DFT results

crystal & system & theory & remark & overall ΔE per removed atom [eV] \\
\hline
β-phase ZrF$_{4}$(100) with a single added ZrF$_{4}$ unit & reaction Zr* + 4 F* + 4 CF3COOH(g) → Zr(CF3COO)4(g) + 4 HF(g) at the added Zr atom (originally bonded to 6 F), surface unit cell of 1.54 nm² & ωB97M-V//r²SCAN+rVV10 & r2SCAN+rVV10 missed its lab check on which materials etch & 2.76 \\